Simulation summary

InGa<sub>3</sub>Al<sub>3</sub>P<sub>7</sub> (R3m, rhombohedral); r2SCAN+D3(BJ)-ATM+SOC (remark: doubtful: it includes the strain energy of another functional's geometry); ΔE<sub>f</sub> -0.57 eV/atom
HfRh<sub>5</sub> (Cmmm, orthorhombic); LDA (VWN); DOS near E<sub>F</sub> (about ±0.2 eV) 1.152 states/eV per atom
GaAlPAs (Pmm2, orthorhombic), (001) plane strained biaxially by -1%; PBEsol; average volume per atom 21.3 Å³ per atom
Ru<sub>3</sub>Ir<sub>2</sub>Co<sub>5</sub> (P3m1, trigonal); PET-OMat-S (machine-learned potential); bulk modulus K 239 GPa